Within PET-OMat-S (machine-learned potential), Ti3Nb2Ru5 in P4/mmm is found to have an elastic tensor component C44 of 86.16 GPa, a Poisson's ratio from the Hill-averaged bulk and shear moduli of 0.323, a speed of sound (longitudinal, polycrystalline) of 6.011 km s⁻¹, a speed of sound (shear waves, polycrystal) of 3.075 km s⁻¹ and an elastic-constant Debye temperature T_D of 414.3 K.
Within PET-MAD-S 1.6 (machine-learned potential), Ta4NbW11 in P-4m2 is found to have an elastic tensor component C44 of 103.5 GPa and a Poisson's ratio from the Hill-averaged bulk and shear moduli of 0.291.
Within SevenNet-0 (machine-learned potential), NbV2C2 in R-3m is found to have an elastic tensor component C44 of 89.14 GPa, a Poisson's ratio from the Hill-averaged bulk and shear moduli of 0.347, a speed of sound (longitudinal, polycrystalline) of 7.216 km s⁻¹, a speed of sound (shear waves, polycrystal) of 3.494 km s⁻¹ and an elastic-constant Debye temperature T_D of 520.7 K.
Al8AsP3Sb4 in R-3m was studied in PET-MAD-S 1.6 (machine-learned potential), where its elastic tensor component C44 equals 45.92 GPa, its highest Γ-point phonon frequency of the simulation cell equals 316.4 cm-1, its energy relative to the composition-weighted average of Al2AsSb and Al2PSb in their R-3m forms equals 3.893 meV per atom, its Poisson's ratio from the Hill-averaged bulk and shear moduli equals 0.297, its speed of sound (longitudinal, polycrystalline) equals 5.284 km s⁻¹ and its speed of sound (shear waves, polycrystal) equals 2.840 km s⁻¹.
Within PET-OMAD-S (machine-learned potential), Ti4IrRh in P4/mmm is found to have an elastic tensor component C44 of 100.2 GPa, a Poisson's ratio from the Hill-averaged bulk and shear moduli of 0.304, a speed of sound (longitudinal, polycrystalline) of 5.402 km s⁻¹, a speed of sound (shear waves, polycrystal) of 2.868 km s⁻¹ and an elastic-constant Debye temperature T_D of 388.1 K.
Zr5Se4 in I4/m was studied in PET-MAD-S 1.6 (machine-learned potential), where its elastic tensor component C44 equals 43.27 GPa, its Poisson's ratio from the Hill-averaged bulk and shear moduli equals 0.266, its speed of sound (longitudinal, polycrystalline) equals 4.527 km s⁻¹, its speed of sound (shear waves, polycrystal) equals 2.558 km s⁻¹ and its elastic-constant Debye temperature T_D equals 300.5 K.
Within PET-OMat-S (machine-learned potential), Hf2Ta3V2C7 in R3m is found to have an elastic tensor component C44 of 208.6 GPa and a Poisson's ratio from the Hill-averaged bulk and shear moduli of 0.223.
Within MACE-MPA-0 (machine-learned potential), Ca3Ag2Zn in P4/mmm is found to have an elastic tensor component C44 of 21.53 GPa, a Poisson's ratio from the Hill-averaged bulk and shear moduli of 0.248, a speed of sound (longitudinal, polycrystalline) of 3.612 km s⁻¹, a speed of sound (shear waves, polycrystal) of 2.090 km s⁻¹ and an elastic-constant Debye temperature T_D of 234.4 K.
Within SevenNet-0 (machine-learned potential), Ru4IrNiAl4 in P4mm is found to have an elastic tensor component C44 of 73.41 GPa, a Poisson's ratio from the Hill-averaged bulk and shear moduli of 0.374, a speed of sound (longitudinal, polycrystalline) of 5.443 km s⁻¹, a speed of sound (shear waves, polycrystal) of 2.445 km s⁻¹ and an elastic-constant Debye temperature T_D of 345.6 K.
Ca2Pd in P-62m was studied in PET-OMat-S (machine-learned potential), where its elastic tensor component C44 equals 22.95 GPa, its Poisson's ratio from the Hill-averaged bulk and shear moduli equals 0.323, its speed of sound (longitudinal, polycrystalline) equals 3.868 km s⁻¹, its speed of sound (shear waves, polycrystal) equals 1.979 km s⁻¹ and its elastic-constant Debye temperature T_D equals 218.6 K.
NaAlPb2O6 in R3 was studied in PBEsol, where its elastic tensor component C44 equals 61.82 GPa, its Poisson's ratio from the Hill-averaged bulk and shear moduli equals 0.274, its speed of sound (longitudinal, polycrystalline) equals 5.076 km s⁻¹, its speed of sound (shear waves, polycrystal) equals 2.835 km s⁻¹ and its elastic-constant Debye temperature T_D equals 407.0 K.
Ni4Cu3Al in I4/mmm was studied in SevenNet-0 (machine-learned potential), where its elastic tensor component C44 equals 92.11 GPa, its Poisson's ratio from the Hill-averaged bulk and shear moduli equals 0.359, its speed of sound (longitudinal, polycrystalline) equals 5.558 km s⁻¹, its speed of sound (shear waves, polycrystal) equals 2.608 km s⁻¹ and its elastic-constant Debye temperature T_D equals 388.4 K.
Within PET-OMAD-S (machine-learned potential), Ti3RhPt2 in P4/mmm is found to have an elastic tensor component C44 of 73.79 GPa, a Poisson's ratio from the Hill-averaged bulk and shear moduli of 0.347, a speed of sound (longitudinal, polycrystalline) of 4.822 km s⁻¹, a speed of sound (shear waves, polycrystal) of 2.331 km s⁻¹ and an elastic-constant Debye temperature T_D of 317.7 K.
Within MACE-MPA-0 (machine-learned potential), Zr4NbGa3 in I4/mcm is found to have an elastic tensor component C44 of 35.12 GPa, a Poisson's ratio from the Hill-averaged bulk and shear moduli of 0.292, a speed of sound (longitudinal, polycrystalline) of 4.918 km s⁻¹, a speed of sound (shear waves, polycrystal) of 2.665 km s⁻¹ and an elastic-constant Debye temperature T_D of 330.6 K.
Within PET-OMat-S (machine-learned potential), Cs2ZnSnSe4 in I-42m is found to have an elastic tensor component C44 of 6.38 GPa, a highest Γ-point phonon frequency of the simulation cell of 233.0 cm-1, a Poisson's ratio from the Hill-averaged bulk and shear moduli of 0.264, a speed of sound (longitudinal, polycrystalline) of 2.505 km s⁻¹, a speed of sound (shear waves, polycrystal) of 1.419 km s⁻¹ and an elastic-constant Debye temperature T_D of 144.9 K.
Within MACE-MPA-0 (machine-learned potential), Ga2SiS in I-42d is found to have an elastic tensor component C44 of 31.02 GPa, a Poisson's ratio from the Hill-averaged bulk and shear moduli of 0.311, a speed of sound (longitudinal, polycrystalline) of 5.122 km s⁻¹, a speed of sound (shear waves, polycrystal) of 2.682 km s⁻¹ and an elastic-constant Debye temperature T_D of 319.3 K.
Ca2H3Br in P-3m1 was studied in PBEsol, where its elastic tensor component C44 equals 31.55 GPa, its Poisson's ratio from the Hill-averaged bulk and shear moduli equals 0.229, its speed of sound (longitudinal, polycrystalline) equals 5.265 km s⁻¹, its speed of sound (shear waves, polycrystal) equals 3.122 km s⁻¹ and its elastic-constant Debye temperature T_D equals 422.6 K.
Within PET-OMat-S (machine-learned potential), Hf6CoIn2 in P-62m is found to have an elastic tensor component C44 of 65.28 GPa, a highest Γ-point phonon frequency of the simulation cell of 217.7 cm-1, a Poisson's ratio from the Hill-averaged bulk and shear moduli of 0.289, a speed of sound (longitudinal, polycrystalline) of 3.762 km s⁻¹, a speed of sound (shear waves, polycrystal) of 2.049 km s⁻¹ and an elastic-constant Debye temperature T_D of 247.0 K.
In7P6As in R3m was studied in GFN1-xTB (tight binding), where its elastic tensor component C44 equals 19.60 GPa, its Poisson's ratio from the Hill-averaged bulk and shear moduli equals 0.349 and its Vickers hardness (empirical model) equals 3.327 GPa.
Cd2SPo in I-42d was studied in PBEsol, where its elastic tensor component C44 equals 20.29 GPa, its Poisson's ratio from the Hill-averaged bulk and shear moduli equals 0.367, its speed of sound (longitudinal, polycrystalline) equals 3.190 km s⁻¹, its speed of sound (shear waves, polycrystal) equals 1.462 km s⁻¹ and its elastic-constant Debye temperature T_D equals 157.3 K.
Co3Pd in P63/mmc was studied in MEAM (force field), where its elastic tensor component C44 equals 90.03 GPa, its Poisson's ratio from the Hill-averaged bulk and shear moduli equals 0.294, its speed of sound (longitudinal, polycrystalline) equals 6.753 km s⁻¹, its speed of sound (shear waves, polycrystal) equals 3.649 km s⁻¹ and its elastic-constant Debye temperature T_D equals 527.2 K.
Ba2La4Sb3O2 in I4/mmm was studied in MACE-MPA-0 (machine-learned potential), where its elastic tensor component C44 equals 20.22 GPa, its Poisson's ratio from the Hill-averaged bulk and shear moduli equals 0.274, its speed of sound (longitudinal, polycrystalline) equals 3.497 km s⁻¹, its speed of sound (shear waves, polycrystal) equals 1.952 km s⁻¹ and its elastic-constant Debye temperature T_D equals 206.4 K.
zirconium germanate in I41/amd was studied in PBEsol, where its elastic tensor component C44 equals 85.84 GPa, its highest Γ-point phonon frequency of the simulation cell equals 899.8 cm-1, its Poisson's ratio from the Hill-averaged bulk and shear moduli equals 0.322, its speed of sound (longitudinal, polycrystalline) equals 7.735 km s⁻¹, its speed of sound (shear waves, polycrystal) equals 3.960 km s⁻¹ and its elastic-constant Debye temperature T_D equals 580.3 K.
Within r²SCAN, RbLuPo2 in R-3m is found to have an elastic tensor component C44 of 18.44 GPa, a Poisson's ratio from the Hill-averaged bulk and shear moduli of 0.242, a speed of sound (longitudinal, polycrystalline) of 2.633 km s⁻¹, a speed of sound (shear waves, polycrystal) of 1.536 km s⁻¹ and an elastic-constant Debye temperature T_D of 149.6 K.